Simulation summary

Formula	Space group	Theory	Result
LaIrSb2	P4/nmm	r2SCAN meta-GGA	r2SCAN resistivity of a square wire of width 8 nm at 300 K 48.9 μΩ cm
cubic RuPdBe2	No. 225	r2SCAN meta-GGA	atomic volume 10.8 Å³ per atom